Computed values

Y2MnAsO8 (I-4m2)
functional: DFT-PBEsol
remark: doubtful
conduction-band effective mass: 1.99 m_0

BrI3K2Pt (Amm2)
functional: TPSS
conduction-band effective mass: 0.59 m_0